First-principles data

[r2SCAN+rVV10] AsI3F6 in P-1, triclinic: linear pressure coefficient of Eg = -108 meV/GPa, calculated volume deformation potential of the band gap aV = 1.32 eV, calculated volume deformation potential of the minimum direct band gap = 0.43 eV, modulus of hydrostatic compression = 12.2 GPa
[r2SCAN+rVV10] C4H6Cl2N2OV in P-1, triclinic: linear pressure coefficient of Eg = -52.9 meV/GPa, calculated volume deformation potential of the band gap aV = 0.54 eV, calculated volume deformation potential of the minimum direct band gap = 0.58 eV, volume dependence of the magnetic moment, ∂ln m/∂ln V = 0.03, modulus of hydrostatic compression = 10.2 GPa